Simulation summary

According to DFT (LDA), a neutral P vacancy (site 3 of 7) in InGa3Al3P7 (space group R3m) (42-atom cell) has a computed E_LUMO − E_HOMO of 0.000 eV.
At the DSH level, Cl substituting for O (site 1 of 5) in CoC14N2H18O5 (space group Pm) (1 in 5) shows a computed E_LUMO − E_HOMO of 3.240 eV, a total spin magnetic moment of the cell of 2 μB and a maximum site-projected spin moment of 2.767 μB.
At the hybrid DFT (HSE06) level, Ce substituting for La in BaLa2ZnS5 (space group I4/mcm) (1 in 8) shows a computed E_LUMO − E_HOMO of 2.098 eV, a total spin magnetic moment of the cell of 1 μB and a maximum site-projected spin moment of 0.970 μB.
According to DFT-PBEsol, Cd substituting for Hg (site 1 of 2) in Hg (space group P63/mmc) (25% Cd) has a computed E_LUMO − E_HOMO of 0.000 eV.
At the MS0 level, Ga4P3Sb (space group R3m) shows a computed E_LUMO − E_HOMO of 0.141 eV.
According to hybrid DFT (HSE06), Nb at the Ir position (NbIr) (site 2 of 2) in IrSe2 (iridium diselenide) (space group Pnma) (1 in 16) (remark: doubtful: the cell isn't fully relaxed) has a computed E_LUMO − E_HOMO of 0.066 eV.
According to r²SCAN+rVV10, a neutral Pb-on-Se antisite defect (PbSe) (site 3 of 3) in Pb3SnSe4 (space group Pmn21) (32-atom cell) has a computed E_LUMO − E_HOMO of 0.000 eV.
According to HISS, a neutral O interstitial in Ga7AlN6P2 (space group Pm) (32-atom cell) has a computed E_LUMO − E_HOMO of 1.244 eV.
At the rev-vdW-DF2 level, a neutral tungsten antisite on the bromine site (site 1 of 2) in WCl2Br2 (space group #71) (supercell of 30 atoms) shows a computed E_LUMO − E_HOMO of 0.000 eV.
According to DFT (r2SCAN), Co at the Si position (CoSi) in hexagonal tungsten disilicide (space group P6222) (1 in 18) has a computed E_LUMO − E_HOMO of 0.000 eV.
At the DD-r²SCANH level, a neutral Zn-on-vanadium antisite defect (Zn_V) (7-fold site) in ZnV2O6 (zinc metavanadate) (space group Amm2) (36-atom cell) shows a computed E_LUMO − E_HOMO of 1.935 eV, a total spin magnetic moment of the cell of 3 μB and a maximum site-projected spin moment of 1.740 μB.
At the DFT (r2SCAN) level, N at the O position (NO) (site 5 of 5) in Cs2Bi2O5 (space group P1) (20% N) shows a computed E_LUMO − E_HOMO of 0.000 eV.
According to DFT-PBEsol, a neutral As vacancy (site 4 of 4) in Al7P3As4 (space group R3m) (42-atom cell) has a computed E_LUMO − E_HOMO of 0.000 eV.
At the DFT (r2SCAN) level, a neutral native Li interstitial (Li_i) in Li2BaMnV2O8 (space group P-3) (42-atom cell) shows a computed E_LUMO − E_HOMO of 0.365 eV.
According to DD-RSH-CAM, a neutral Ca vacancy in Ca2LaFeO6 (space group R-3) (40-atom cell) (remark: not the ground state) has a computed E_LUMO − E_HOMO of 1.504 eV, a total spin magnetic moment of the cell of 14 μB and a maximum site-projected spin moment of 3.602 μB.
According to hybrid DFT (HSE06), vanadium at the Sn position in BaCu2SnSe4 (copper barium tin selenide) (space group Ama2) (1 in 4) has a computed E_LUMO − E_HOMO of 0.840 eV, a total spin magnetic moment of the cell of 1 μB and a maximum site-projected spin moment of 1.306 μB.
According to hybrid DFT (HSE06), Si substituting for Sb (site 2 of 2) in CaSb (space group P-62m) (1 in 18) (remark: doubtful: the cell isn't fully relaxed) has a computed E_LUMO − E_HOMO of 0.000 eV.
According to optB86b-vdW, Sb at the Pb position (SbPb) (site 2 of 3) in Pb4SeTe3 (space group Pmmm) (1 in 16) has a computed E_LUMO − E_HOMO of 0.000 eV.
According to hybrid DFT (HSE06), a neutral native W interstitial (W_i) in WMo3S2Te6 (space group Imm2) (24-atom cell) has a computed E_LUMO − E_HOMO of 0.000 eV.
According to rVV10, P substituting for S (site 6 of 10) in ZrTi2Sn2S10 (space group P3m1) (1 in 30) has a computed E_LUMO − E_HOMO of 0.000 eV.
According to hybrid DFT (HSE06), AgCu2PS4 (space group Pmn21) has a computed E_LUMO − E_HOMO of 2.492 eV.
According to BEEF-vdW, TiSn3SSe7 (space group P3m1) has a computed E_LUMO − E_HOMO of 0.182 eV.
According to DFT (r2SCAN), a neutral I vacancy (VI) (site 2 of 4) in a sheet of ZrTiI4 (36-atom cell) has a computed E_LUMO − E_HOMO of 0.500 eV.
According to HSE06+D3(BJ), P at the S position (PS) (site 5 of 6) in Mo2SnS6 (space group P3m1) (1 in 24) has a computed E_LUMO − E_HOMO of 0.000 eV.
At the DFT-PBEsol level, Au at the Pb position (AuPb) (next to 2 S, 1 Se and 3 Te) in Pb5SSe2Te2 (space group Cm) (1 in 15) shows a computed E_LUMO − E_HOMO of 0.000 eV and a computed width of the largest electronic gap close to EF of 0.300 eV.
According to DFT-PBEsol, Li at the Zn position (LiZn) in KZnSb (space group P-6m2) (1 in 8) has a computed E_LUMO − E_HOMO of 0.000 eV.
According to r²SCAN+D3(BJ), Te substituting for Se (3-fold site) in TiSe5 (space group Cmcm) (3.33% Te) has a computed E_LUMO − E_HOMO of 0.000 eV.
According to GAM, a neutral Sb vacancy (VSb) (site 7 of 8) in Ga7AlSb8 (space group R3m) (48-atom cell) has a computed E_LUMO − E_HOMO of 0.000 eV.
According to DFT (r2SCAN), a neutral Ge-on-N antisite defect (GeN) (site 3 of 4) in ZnGa4GeN6 (space group Cm) (36-atom cell) has a computed E_LUMO − E_HOMO of 0.000 eV.
According to hybrid DFT (HSE06), Mn substituting for Cr in VMo2CrO6 (space group R3) (1 in 4) (remark: doubtful) has a computed E_LUMO − E_HOMO of 0.000 eV, a total spin magnetic moment of the cell of 3 μB and a maximum site-projected spin moment of 2.444 μB.
At the DFT-PBEsol level, Ru substituting for Ge in In2Ge2O7 (space group Fd-3m) (1 in 8) shows a computed E_LUMO − E_HOMO of 0.057 eV.
At the hybrid DFT (HSE06) level, N at the O position (NO) (3-fold site) in a sheet of MnTeMoO6 (1 in 24) (remark: not the ground state) shows a computed E_LUMO − E_HOMO of 1.273 eV, a total spin magnetic moment of the cell of 19 μB and a maximum site-projected spin moment of 4.352 μB.